Calculated properties

At the SevenNet-0 (machine-learned potential) level, LaAgPt2Zn2 (space group Cccm) shows a formation energy of -0.65 eV per atom.

At the r2SCAN+D3(BJ) level, montroydite (HgO) (space group Pnma) shows a formation energy of -0.42 eV per atom. In the lab, it shows a formation enthalpy of -90.83 kJ/mol (montroydite (red, orthorhombic), 298.15 K).

At the PET-OMAD-S (machine-learned potential) level, ZnAlPSe (space group R3m) shows a formation energy of -0.62 eV per atom.

At the TM level, Ga5N3P2 (space group R3m) (remark: doubtful: it includes the strain energy of another functional's geometry) shows a formation energy of -0.24 eV per atom.

According to DFT-HSE06, ScNi4Ga (space group Cmmm) has a formation energy of -0.41 eV per atom.

According to r2SCAN+rVV10, SrMg2Ag4 (space group I4/mmm) has a formation energy of -0.22 eV per atom.

At the DFT-r2SCAN level, HfNbSi2CGe3 (space group Cm) shows a formation energy of 0.11 eV per atom.

At the DFT-PBEsol level, CaLaNi2Si4 (space group Amm2) shows a formation energy of -0.76 eV per atom.

At the SCAN+rVV10 level, KRbRuS2Cl4 (space group I-4m2) shows a formation energy of -1.11 eV per atom.

According to MACE-MPA-0 (machine-learned potential), CsScSeTe (space group R3m) has a formation energy of -1.41 eV per atom.

At the DFT-r2SCAN level, CuAg2C3N3Se2S (space group Cm) shows a formation energy of 0.24 eV per atom.

According to DFT-PBEsol, CdZn2SeTeS (space group Cm) has a formation energy of -0.55 eV per atom.

According to DFT-PBEsol, CaMg6Sc (space group P-6m2) has a formation energy of -0.03 eV per atom.

According to MS-PBEl, TaWMo2As4 (space group Pmm2) (remark: doubtful: it includes the strain energy of another functional's geometry) has a formation energy of -0.22 eV per atom.

At the DFT-PBEsol level, In2AlGa3P4Sb2 (space group Cm) shows a formation energy of -0.17 eV per atom.

At the DFT-r2SCAN level, ZrNbB4 (space group Pmmm) (SL with (m, n) = (1, 1)) shows a formation energy of -0.91 eV per atom.

According to r2SCAN+D3(BJ)+SOC, HfSnS2Te2 (space group P3m1) has a formation energy of -0.84 eV per atom.

At the DFT (LDA) level, PbSn2HgTe4 (space group P2/m) shows a formation energy of -0.23 eV per atom.

According to optB86b-vdW, WSSe (space group P3m1) (remark: doubtful: it includes the strain energy of another functional's geometry) has a formation energy of -0.75 eV per atom.

At the r2SCAN+SOC level, InGa3BAs5 (space group R3m) shows a formation energy of -0.21 eV per atom.

At the r2SCAN+SOC level, Cd3Sn3Se5Te (space group P3m1) (remark: doubtful: it includes the strain energy of another functional's geometry) shows a formation energy of -0.42 eV per atom.

According to mBEEF, La2AuGe (space group Fm-3m) has a formation energy of -0.81 eV per atom.

At the DFT-PBEsol level, ZnZrNi2 (space group P4/mmm) shows a formation energy of -0.32 eV per atom.

According to DFT-PBEsol, TiZrB4 (space group P6/mmm) has a formation energy of -1.09 eV per atom.